First-principles data

amorphous InGaZnO4 cooled from the melt at 270 K/ps, In atom (neighbours O at 2.10, 2.11, 2.13, 2.15, 2.26 and 2.56 Å; nearest metal In at 3.08 Å), quenched structure 1, no defects; HSE06 ΔSCF on r2SCAN geometries (remark: not checked against measurements; a learned potential made the glass); core-level In 3d binding-energy shift (relative to its element's mean in the defect-free film) -0.26 eV